Calculated properties

Task: estimate the HSE06 hybrid DFT result for the neutral boron vacancy in Mn2Rh6B (Fm-3m, No. 225) (36-atom host supercell, chemical potentials taken from the elemental phases) (remark: doubtful: it includes the strain energy of another functional's geometry).
Answer: formation energy 1.67 eV

Q: What does DFT-LDA give for a neutral native nickel interstitial in NiSn2 (Fm-3m, No. 225) (supercell size: 24 atoms, chemical potential limit: Ni-rich) (remark: doubtful: it includes the strain energy of another functional's geometry)?
A: The formation energy is 1.03 eV.

Q: What does HSE06 hybrid DFT give for a CaPuO4(11-20) slab (R-3m, No. 166) (film 5.8 angstroms in thickness) (remark: doubtful)?
A: The calculated band gap is 0.80 eV.

Q: What does r2SCAN meta-GGA give for a europium dicarbide(100) slab (I4/mmm, No. 139) (film 7.6 angstroms in thickness)?
A: The density of states within about 0.2 eV of the Fermi level is 1.692 states/eV per atom, the spin polarisation near the Fermi level is 93.78 % and the largest spin moment on one atom is 6.762 μB.

Task: estimate the r2SCAN meta-GGA result for the (001) surface of CrSbSe (P213) (9.4 Å film).
Answer: mean distance to the nearest neighbour 2.560 Å, distance between the film's outermost nuclei 8.003 Å and shortest distance between two atoms 2.482 Å

Q: What does DFT (PBEsol) give for a L12 VRh3(111) slab (film 8.7 angstroms in thickness)?
A: The surface energy is 2.60 J/m2.

Task: estimate the GW (G0W0@PBEsol) result for an ordered InCl0.6I0.4(100) slab (C2/m, No. 12) (film 6.3 angstroms in thickness).
Answer: calculated smallest direct gap 3.676 eV

Task: estimate the r2SCAN+D3(BJ) result for zirconium-site niobium (site 1 of 2) in ordered Hf0.5Zr0.5SeTe (P3m1, No. 156) (substituted fraction x = 1/6).
Answer: substitution energy 2.21 eV

Task: estimate the optPBE-vdW result for Mn3Ge (Pm-3m).
Answer: magnetic moment 1.24 μB/atom
Measurements on Mn3Ge (D0_22, I4/mmm) find a saturation moment per atom of 0.23 μB (298 K, composition Mn3.4Ge).

Task: estimate the DFT (PBEsol) result for a 2D sheet of Nb3WTe8.
Answer: work function 5.10 eV

Q: What does HSE06 hybrid DFT give for the neutral zinc vacancy (site 2 of 4) in Mg3AgZn8 (P3m1, No. 156) (36-atom host supercell, chemical potentials taken from the elemental phases) (remark: doubtful: it includes the strain energy of another functional's geometry)?
A: The formation energy is 0.37 eV.

Task: estimate the DFT (PBEsol) result for the neutral indium vacancy (next to 12 Cu and 4 In) in Cu8In3Sn (P3m1, No. 156) (36-atom host supercell, chemical potentials taken from the elemental phases).
Answer: formation energy 0.37 eV

Task: estimate the HSE06 hybrid DFT result for nitrogen-site carbon (next to 3 Al and 1 Sc) in ScGaAlN3 (P63mc, No. 186) (substituted fraction x = 1/18).
Answer: calculated gap between filled and empty levels 2.062 eV, net spin moment of the cell 1 μB and largest spin moment on one atom 0.522 μB

Task: estimate the DFT (PBEsol) result for a neutral Ge vacancy (site 4 of 5) in Ge5S2SeTe2 (P1) (50-atom cell, from the pure elements) (remark: doubtful).
Answer: formation energy -0.08 eV

Q: What does r2SCAN meta-GGA give for the (110) surface of RhAuGa3 (C2/m) (8.7 Å film) (remark: doubtful: the cells may differ in a second way, such as a distortion that only some of them made, so their differences needn't come from the stated change)?
A: The surface energy is 0.79 J/m2.

Task: estimate the r2SCAN meta-GGA result for the neutral nickel vacancy (6-fold site) in AuNi5Te8 (I-4m2, No. 119) (28-atom simulation cell).
Answer: mean outward shift of the defect site's first shell of neighbours -0.011 Å and largest shift of a host atom 0.122 Å